Calculated properties

According to rVV10, the (110) surface of monoclinic AlNbO4 [C2/m] (7.2 Å thick) (remark: doubtful: it includes the strain energy of another functional's geometry) has a surface energy per unit area of 0.94 J m⁻². According to r2SCAN, substitutional boron on the nitrogen site (next to 4 Ti and 2 Zr) in zirconium titanium nitride ZrTi3N4 [I4/mmm] (1 out of 16) has a substitution energy E_sub of 2.64 eV.